Computed values

Compound; Space group; Functional; Principal EFG component V_zz at the Fe site [×10²¹ V/m²]; EFG asymmetry parameter η at the Fe site; Principal EFG component V_zz at the Br site [×10²¹ V/m²]; EFG asymmetry parameter η at the Br site; Br quadrupolar coupling constant C_Q (absolute value) [MHz]; Frequency of the uppermost Br NQR line [MHz]
C₁₂H₈Br₂FeN₄; Pnnm, No. 58; r²SCAN+rVV10; 20.2; 0.42; -15.8; 0.19; 118; 59.2